| compound | space group | case | theory | calculated E_gap [eV] | experimental value |
|---|---|---|---|---|---|
| BaAg2P2 | #139 | lattice parameters set to BaCu2P2 values | optB88-vdW | 0.0 | - |
| BaAs2Bi | #12 | - | CAM-B3LYP | 3.0 | - |
| Ti3GeO8 | P-4m2 | - | hybrid DFT (HSE06) | 5.2 | - |
| Mg3HgRhNi | #5 | - | HISS | 0.0 | - |
| Al5P2As3 | I-4m2 | - | hybrid DFT (HSE06) | 2.1 | - |
| CsVOBrCl3 | P1 | -1% biaxial strain in the (100) plane | DFT (LDA) | 0.7 | - |
| Sr2MgAlIn2 | Cm | +1.5% uniaxial strain along [010] | HSEsol+SOC | 0.0 | - |
| Zn2In3AlO8 | #166 | - | evGW0@PBEsol | 3.3 | - |
| SbRh3 | #221 | - | hybrid DFT (HSE06) | 0.0 | - |
| Ta2SiGe3 | P3m1 | - | hybrid DFT (HSE06) | 0.0 | TaGe1.5Si0.5 (alloy): band gap = 0 eV (metallic, no gap) |
| BaInSiH | #156 | - | hybrid DFT (HSE06) | 1.0 | - |
| aluminum nitride (AlN) | #225 | - | LC-ωPBE | 11.7 | AlN (phase not stated): band gap = 6.2 eV (extrapolated to 0 K, Varshni fit) |
| vanadium phosphide (VP) | #109 | - | vdW-DF-cx | 0.0 | - |
| TiAu3In2 | #123 | - | hybrid DFT (HSE06) | 0.0 | - |
| BiAlO3 | P4mm | - | GW (G0W0@HSE06) | 3.2 | - |
| BeLiVO4 | I-4 | +0.75% biaxial strain in the (100) plane | DD-RSH-CAM | 7.5 | - |